Crystal  Symmetry  Case  Method  Lowest zone-center optical phonon frequency (negative if imaginary) [cm⁻¹]
SiH$_3$Br  Cmc2$_1$, No. 36  under an applied pressure of 2 GPa  rVV10  52.08